Computed values

NH₂-terminated α-cristobalite SiO₂(101) at 4.9 NH₂ nm⁻², etch step (*O)3Si(OH) + H2O(g) → (*O)2Si(OH)2 + *OH (H2O breaking the Si-O back bond, with a neighbouring group of the surface as the proton's relay), cell area 1.63 nm² | r2SCAN+rVV10 (remark: the surface is metastable, as it has a lower form) | length of the new Si-O bond in the product 1.63 Å | length of the new N-H bond in the product 1.01 Å | length of the new O-H bond in the product 0.97 Å
hydroxylated MgO(111), with 13.1 bridging OH per nm², reaction O-H* + Si2Cl6 → O-Si(SiCl3)Cl2* + HCl (first ligand exchange; SiCl3 = trichlorosilyl), 0.91 nm² cell | r2SCAN+rVV10 | length of the new Si-O bond in the product 1.58 Å
hydroxylated monoclinic ZrO2(-111), with 4.5 bridging OH per nm², reaction O-H* + Si2Cl6 → O-Si(SiCl3)Cl2* + HCl (first ligand exchange; SiCl3 = trichlorosilyl), 1.33 nm² cell | r2SCAN+rVV10 | length of the new Si-O bond in the product 1.63 Å